Calculated properties

crystal; space group; case; functional; E_surf [J/m2]
Sc2ZrWRu4; R-3m; (0001) surface; LDA; 2.66
B2O4Pb; Ama2, no. 40; (011) facet; r²SCAN; 0.49
HO3Te; Pna21, no. 33; (100) facet; r²SCAN+D4; 0.32
O40OsSn4Ti15; P-1, no. 2; (110) facet; r²SCAN; 1.08